When the reaction O-Ta(NMe2)4* + H2O + H2O → O-Ta(NMe2)3(OH)* + HNMe2 + H2O (co-reactant's ligand exchange; following O-H* + Ta(NMe2)5 → O-Ta(NMe2)4* + HNMe2; the grafted Ta is bonded to one O of the surface) on α-cristobalite SiO2(101) with 4.9 single silanols per nm² (1.63 nm² cell) is calculated with r²SCAN+rVV10 (remark: charges from the smooth valence density), the effective Bader charge at the TS geometry of the Ta atom taking part in the reaction is 2.73 e and the effective Bader charge at the TS geometry of the N atom taking part in the reaction is -1.24 e.